Task: estimate the LDA result for orthorhombic Ni2Au2Sn3 (Amm2).
Answer: volume 18.2 Å³/atom

Q: What does SevenNet-0 (machine-learned potential) give for Heusler FeCo2Ge?
A: The volume is 11.8 Å³/atom.

Q: What does r²SCAN give for layered perovskite Rb2NiF4 (ferromagnetic alignment)?
A: The volume is 16.3 Å³/atom.

Task: estimate the AM05 result for tetragonal RbCd2Zn2As3 (P-4m2).
Answer: volume 24.4 Å³/atom

Task: estimate the rigid-ion Morse (force field) result for NiAs-type BaO (P63/mmc) (at 4 GPa).
Answer: volume 19.6 Å³/atom

Q: What does HSE06+D3 give for trigonal W3S2Se4 (P3m1) (+1.5% [11-20] uniaxial strain)?
A: The volume is 20.2 Å³/atom.

Task: estimate the r²SCAN result for Li2HSbS4 (P1).
Answer: volume 21.3 Å³/atom

Task: estimate the PET-MAD-S 1.6 (machine-learned potential) result for rhombohedral Ni2Se3 (R-3) (-0.5% (0001) biaxial strain).
Answer: volume 17.4 Å³/atom

Task: estimate the r²SCAN result for orthorhombic HfIr6Sn (Cmmm) (Cmmm-ordered).
Answer: volume 15.4 Å³/atom

Task: estimate the MACE-MPA-0 (machine-learned potential) result for monoclinic Sn2Cr3Se8 (C2/m).
Answer: volume 24.2 Å³/atom

Task: estimate the LDA result for cubic Co3Si (Fm-3m).
Answer: volume 10.1 Å³/atom

Task: estimate the LDA result for tetragonal RuPb2 (P4/mmm).
Answer: volume 22.5 Å³/atom

Task: estimate the MS-B86bl result for TiPtGa (P63/mmc).
Answer: volume 15.2 Å³/atom

Task: estimate the optPBE-vdW result for Sc4FeCo (P4/mmm).
Answer: volume 18.8 Å³/atom

Q: What does PBEsol give for tetragonal Cu8Ga (I4/mmm) (-1% [001] uniaxial strain)?
A: The volume is 11.7 Å³/atom.

Q: What does PBEsol give for orthorhombic W2NiAg (Pmm2) (at p = 4 GPa)?
A: The volume is 14.3 Å³/atom.

Task: estimate the r²SCAN result for Ca3W2N6 (I4/mmm) (-1% biaxial strain in the (001) plane).
Answer: volume 13.4 Å³/atom

Q: What does PBEsol give for orthorhombic PbHg4S3Se2 (Imm2)?
A: The volume is 28.4 Å³/atom.

Task: estimate the HSE06 result for tetragonal Co2Ag3Al3 (P4/mmm) (remark: doubtful).
Answer: volume 15.1 Å³/atom

Q: What does r²SCAN give for trigonal In2NP (P3m1) (P3m1 site ordering, fraction of unlike pairs = 38%)?
A: The volume is 20.4 Å³/atom.

Task: estimate the PBEsol result for hexagonal W3N (P6_322) (at p = 6 GPa).
Answer: volume 12.9 Å³/atom

Q: What does PBEsol give for tetragonal PdNi2Si2 (I4/mmm) (at p = 2 GPa)?
A: The volume is 12.6 Å³/atom.

Task: estimate the rVV10 result for tetragonal MnTaMoIr (P4/nmm).
Answer: volume 15.6 Å³/atom

Q: What does HSE06+D3 give for triclinic C8H14O6Se2 (P-1)?
A: The volume is 9.4 Å³/atom.